First-principles data

a-SiO<sub>2</sub> with an OH site density of 4.1 sites/nm², reaction [C4H10O2Si]H* + HfCl4 → [C4H10O2Si]HfCl3* + HCl at a full inhibitor layer of butyltrihydroxysilane (bound by Si(nBu)(OH)3 + H* → SiC4H11O2* + H2O; 2.8 per nm²), less one molecule per cell,, 1.45 nm² surface unit cell by r²SCAN+rVV10 (remark: not checked against measurements; one patch of a glass that a learned potential made; the slab has a lower form) → apparent barrier (transition state vs. separated reactants) -0.93 eV, energy barrier with respect to the adsorbed state 0.73 eV, reaction energy before product desorption, relative to the separated reactants -1.02 eV, ΔE<sub>r</sub> for non-interacting reactants going to non-interacting products -0.66 eV
bare tungsten(110), reaction MoOCl4 → MoOCl3* + Cl* at a full inhibitor layer of acetic acid (bound by AcOH → C2H3O2* + ½ H2; 7.4 per nm²), less one molecule per cell,, 1.48 nm² surface unit cell by optB88-vdW//r²SCAN+rVV10 (remark: not checked against measurements; the inhibitors move aside, over an unknown barrier; the top may be a constrained point on the way into the layer) → apparent barrier (transition state vs. separated reactants) -0.72 eV
non-crystalline Si<sub>3</sub>N<sub>4</sub> with 4.3 surface NH<sub>2</sub> and 4.3 surface NH per square nanometer, reaction Ru(dmbd)(CO)3 → RuC9H10O3(NH2)* (in which the surface's Si-N bond parts, with what it took from the surface in brackets; Ru(dmbd)(CO)3 = tricarbonyl(2,3-dimethylbutadiene)ruthenium) at a full inhibitor layer of acetic acid (bound by AcOH + NH2* → C2H3O2* + NH3; 4.3 per nm²), less one molecule per cell,, 1.16 nm² surface unit cell by r²SCAN+rVV10 (remark: not checked against measurements; an unconfirmed saddle; its edge-sharing tetrahedra may be unusually reactive; one patch of a glass that a learned potential made; the slab has a lower form) → apparent barrier (transition state vs. separated reactants) 0.89 eV, energy barrier with respect to the adsorbed state 1.67 eV, transition-state energy difference between the inhibited and uninhibited surfaces (inhibited − uninhibited, each at its best site) -0.11 eV
bare Ru(0001), reaction HfCp(NMe2)3 → C11H22HfN3* + H* (by C-H scission; HfCp(NMe2)3 = (cyclopentadienyl)tris(dimethylamido)hafnium) at a full inhibitor layer of benzenethiol (bound by PhSH → C6H5* + S* + ½ H2; 1.9 per nm²), less one molecule per cell,, 1.57 nm² cell by rev-vdW-DF2//r²SCAN+rVV10 (remark: not checked against measurements) → apparent barrier (transition state vs. separated reactants) -1.06 eV, energy barrier with respect to the adsorbed state 0.76 eV, transition-state energy difference between the inhibited and uninhibited surfaces (inhibited − uninhibited, each at its best site) 1.27 eV, reaction energy before product desorption, relative to the separated reactants -1.81 eV